a Zr8O3N2(22-1) slab (#12) was studied in DFT-r2SCAN, where its surface energy γ equals 1.82 J/m2.